{"compound": "HfZrV2C3N", "space_group": "P2/m", "method": "optB86b-vdW", "remark": "doubtful: the cells may differ in a second way, such as a distortion that only some of them made, so their differences needn't come from the stated change", "D(E) averaged from about 0.4 eV below to about 0.4 eV above E_F [states/eV per atom]": 0.415}